Calculated properties

At the r2SCAN meta-GGA level, the Y3Mg2RhIr2In(011) surface (Amm2, no. 38) (top layer In, then YMgRh) shows a workfunction of 3.8 eV. At the r2SCAN meta-GGA level, the LaAg2(101) surface (Imma, no. 74) (top layer 2 Ag, then La) shows a workfunction of 4.0 eV. According to r2SCAN meta-GGA, the (100) surface of Zr4CoP (P4/mcc) (ending in P over Zr) has a workfunction of 4.5 eV. At the r2SCAN meta-GGA level, the ScRhGe(0001) surface (P-62m, no. 189) (top layer Rh3Ge2, then Sc3Ge) shows a workfunction of 4.8 eV. At the r2SCAN meta-GGA level, the GdMn4Al8(110) surface (I4/mmm, no. 139) (top layer 2 Mn, then 2 Al) shows a workfunction of 4.0 eV. According to r2SCAN meta-GGA, the (111) surface of B2 ScCu (Pm-3m) (ending in half a plane of Cu over Sc) has a workfunction of 3.1 eV. At the r2SCAN meta-GGA level, the Heusler alloy Ru2TiGe(111) surface (top layer half a plane of Ru, then Ge) shows a workfunction of 4.6 eV. At the r2SCAN meta-GGA level, the Heusler Ni2ZrGa(111) surface (top layer Zr, then Ni) shows a workfunction of 2.7 eV. At the r2SCAN meta-GGA level, the (111) surface of B2 ScAl (Pm-3m) (ending in Al over Sc) shows a workfunction of 4.6 eV. At the r2SCAN meta-GGA level, the ytterbium oxide selenide(10-10) surface (P-3m1, no. 164) (top layer half a plane of Se, then YbO) shows a workfunction of 5.7 eV. According to r2SCAN meta-GGA, the VRh2Zn(001) surface (Pmmm, no. 47) (top layer 2 Zn, then Rh) has a workfunction of 3.4 eV. At the r2SCAN meta-GGA level, the SrGaGe(0001) surface (P6_3/mmc, no. 194) (top layer Sr, then Ga) shows a workfunction of 2.8 eV. According to r2SCAN meta-GGA, the FeGa4Al(101) surface (I4/mcm, no. 140) (top layer half a plane of Ga2Al, then Ga) has a workfunction of 4.4 eV. At the r2SCAN meta-GGA level, the (100) surface of CrNiP (Pnma) (ending in Cr over Ni) shows a workfunction of 4.0 eV. At the r2SCAN meta-GGA level, the (0001) surface of Y3Mg3IrPd2 (P-62m) (ending in Mg3Pd2 over Y3Ir) shows a workfunction of 3.5 eV. At the r2SCAN meta-GGA level, the (101) surface of Mg2Rh (I4/mmm) (ending in Mg over Rh) shows a workfunction of 3.2 eV. According to r2SCAN meta-GGA, the URh2Ge2(101) surface (I4/mmm, no. 139) (top layer Rh, then Ge) has a workfunction of 4.7 eV. According to r2SCAN meta-GGA, the LiSrN(001) surface (P4_2/mmc, no. 131) (top layer half a plane of LiN, then Sr) has a workfunction of 2.2 eV. At the r2SCAN meta-GGA level, the YCr4C4(110) surface (I4/m, no. 87) (top layer half a plane of Y, then C) shows a workfunction of 2.0 eV. According to r²SCAN+rVV10, the Bi4Sb3Te(001) surface (Pm, no. 6) (top layer SbTe, then Bi) has a workfunction of 4.9 eV. At the r2SCAN meta-GGA level, the Sr2Nb5O9(101) surface (P4/mmm, no. 123) (top layer half a plane of O, then Nb2O2, 2 O and SrNbO) shows a workfunction of 3.1 eV. According to r²SCAN+rVV10, the FeTaTe3(101) surface (P2_1/m, no. 11) (top layer Te, then Te and Ta) has a workfunction of 5.0 eV. According to r2SCAN meta-GGA, the Mg2PtZn3(0001) surface (R-3m, no. 166) (top layer Mg, then Pt) has a workfunction of 4.3 eV. At the r2SCAN meta-GGA level, the (10-11) surface of ScTaN2 (P63/mmc) (ending in half a plane of Sc over Ta) shows a workfunction of 3.5 eV. At the r2SCAN meta-GGA level, the Mg5CrRh6(011) surface (Immm, no. 71) (top layer Mg, then Rh, Mg and Rh) shows a workfunction of 3.6 eV. At the r2SCAN meta-GGA level, the Ti2MnFe(100) surface (Fm-3m, no. 225) (top layer MnFe, then 2 Ti) shows a workfunction of 3.6 eV. At the r2SCAN meta-GGA level, the Zr3Zn3N(110) surface (Fd-3m, no. 227) (top layer half a plane of Zn, then Zr2Zn3N) shows a workfunction of 3.7 eV. According to r2SCAN meta-GGA, the MnFe3B4(100) surface (Pm, no. 6) (top layer FeB, then FeB and MnB) has a workfunction of 4.7 eV. At the r2SCAN meta-GGA level, the C15 HfW2(111) surface (Fd-3m, no. 227) (top layer Hf, then 3 W) shows a workfunction of 2.9 eV. According to r2SCAN meta-GGA, the (110) surface of Sc5In2Te2 (Cmce) (ending in Sc over Sc and In) has a workfunction of 3.2 eV. According to r2SCAN meta-GGA, the CaSc3(BO3)4(11-20) surface (R32, no. 155) (top layer 4 O, then 2 Sc) has a workfunction of 6.6 eV. At the r2SCAN meta-GGA level, the ordered Zr2CTe0.5Se0.5(10-11) surface (P-6m2, no. 187) (top layer Zr, then C) shows a workfunction of 3.1 eV.